Computed values

crystal, symmetry, system, theory, remark, result
wurtzite GaN, P63mc, "vacancy of Ga next to a vacancy of N, charge +3, spin 3/2, about Cs symmetry, nucleus: N with 4 Ga at 1.93 to 1.96 Å, 2.99 Å from the atom with the most spin, mean of 2 alike", DD-PBE0 on HSE06 geometries, a state with opposed spins is lower; the ground state is unsure, ¹⁴N Fermi contact hyperfine constant 1.45 MHz; dipolar hyperfine coupling T of ¹⁴N (A∥ = A_iso + 2T) 0.87 MHz; ¹⁴N nuclear quadrupole coupling constant 0.24 MHz; ∫(ρ↑ − ρ↓) dV over the atom's Voronoi cell 0.046 electrons
substitutional Tl on the Pd site in amorphous Pd78Cu6Si16, -, site-averaged, r²SCAN, not checked against measurements; a learned potential made the glass, "ΔE_sub, reference: bulk Tl, bulk Pd 0.58 eV"
amorphous SiN:H network in which H makes up 20% of the atoms (Si44N62H26 cell), -, "reaction Si-H + H2S → Si-SH + H2 of one molecule with one Si-H bond, cleavage of one typical 1.48 Å bond between the attacked Si (bonded to 1 H, 3 N) and H (bonded to 1 Si)", r2SCAN+rVV10, not checked against measurements; the glass is a bond-switching model, energy of the pre-reaction complex relative to the gas-phase molecule and the bare glass 0.61 eV
Mg on the Co site at the Σ11 (113)[1-10] symmetric tilt grain boundary of fluorite-structured CoSi2, -, areal solute density 1.07 atoms/nm², PBEsol + Landauer transport, the same calculation in r2SCAN missed its lab check on pure metals' clean boundaries; may not be converged, "increase in resistance-area product over the clean boundary -0.020 fΩ m²; RA product 1.85 fΩ m²; mean electron reflection probability 60.0 %; area-normalised Landauer conductance, G/A 0.3241 ×10¹⁵ S/m²"